Computed values

Q: What does PBEsol give for Cu4Al3(11-20) in R-3m (6.7 Å film)?
A: The electronic DOS in a window of about ±0.2 eV centered on the Fermi energy is 0.341 states/eV per atom.

Task: estimate the PBEsol result for Al6AsP2Sb3 in P31m.
Answer: bulk modulus B_0 64 GPa